{"formula": "Mg3Au2AgY3", "sg": "Amm2, #38", "xc": "GGA-PBEsol", "remark": "doubtful: the cell and its end members may not have kept one structure", "energy of mixing from YAgMg and YAuMg in the P-62m structure [meV/atom]": -0.748}